Calculated properties

## Hf2Ta3Nb3C8 (C2/m), Ti substituting for Hf, 1 in 4
GGA-PBEsol results
density of states within about 0.4 eV of the Fermi level: 0.315 states/eV per atom